Calculated properties

compound	symmetry	case	lab value	theory	result
Ti2FeCu9	P4/mmm	-	-	DFT-PBEsol	density of states within about 0.4 eV of the Fermi level 1.311 states/eV per atom; spin polarisation near the Fermi level -21.39 %; largest spin moment on one atom 2.674 μB
antifluorite rubidium oxide	-	at p = 0.5 GPa	-	SCAN	calculated smallest direct gap 2.529 eV
gallium arsenide	P6₃/mmc	-	GaAs (phase not stated): bulk modulus = 78.4 GPa (single crystal, 77.4 K, from single-crystal elastic constants)	DFT-PBEsol	bulk modulus 83 GPa
Pt₇MnSi₂	I4/mmm	-2% strain applied along the [001] axis	-	DFT-PBEsol	volume 15 Å³/atom